Crystal, Symmetry, Functional, Bulk modulus B_0 [GPa]
ordered BeSn0.5Si0.5As2, Pc, r2SCAN+rVV10, 76